When ordered YScSe₁.₅S₀.₅ (space group Pm, No. 6) (-1% biaxial strain in the (001) plane) is calculated with HISS, the D(E) averaged from about 0.2 eV below to about 0.2 eV above E_F is 0.117 states/eV per atom, the strain energy is 2.113 meV/atom and the average of the two in-plane principal stresses (tension taken as positive) is -1.572 GPa.
We ran LDA on ZrIrLiAl (space group F4̄3m, No. 216) and found that its D(E) averaged from about 0.2 eV below to about 0.2 eV above E_F is 0.910 states/eV per atom and its Fermi velocity averaged over the Fermi surface is 2.578 10⁵ m/s.